DFT results

Calculations on NbCoNiAl (space group F-43m) with DFT-PBEsol yield an electronic DOS in a window of about ±0.4 eV centered on the Fermi energy of 0.949 states/eV per atom and a near-EF spin polarization of -11.74 %.

With DFT-r2SCAN, we obtain for NbHf₂TiO₈ (space group Cm, no. 8) (+1.2% uniaxial strain along [001]) a ΔE vs. the undeformed cell of 1.377 meV atom⁻¹ and a uniaxial stress (+ tensile, − compressive) of 2.978 GPa.

Calculations on SiO2 (space group I41/amd) (started as anatase) with SCAN+rVV10 yield a relative energy vs. the I41/amd polymorph of 114.7 meV atom⁻¹.

With PET-OMat-S (machine-learned potential), we obtain for Fe2CuAlC (space group P4/mmm) (remark: without LO-TO splitting) a highest-frequency Γ mode without LO–TO splitting of 670 1/cm.